N-decorated O vacancy near the interface of amorphous HfO2 on amorphous InGa3Zn2O8 (in the amorphous InGa3Zn2O8, 2.5 Å away from interface 1) was studied in hybrid DFT (HSE06) (remark: one site in one model; shallow levels aren't counted; includes a wider rearrangement of the stack; a more oxidized form may be more stable; its depth differs with its charge), where its stable charge state at the VBM of amorphous InGa3Zn2O8 equals 5 e.
N-decorated O vacancy near the interface of amorphous Al2O3 on amorphous InGa3Zn2O8 (in the amorphous InGa3Zn2O8, 4.9 Å away from interface 1) was studied in hybrid DFT (HSE06) (remark: one site in one model; shallow levels aren't counted; the defect moves or rebonds away from this site; a nearby site is lower; a lower state of another sort isn't counted; includes a wider rearrangement of the stack; a more oxidized form may be more stable; its depth differs with its charge), where its stable charge state at the VBM of amorphous InGa3Zn2O8 equals 5 e.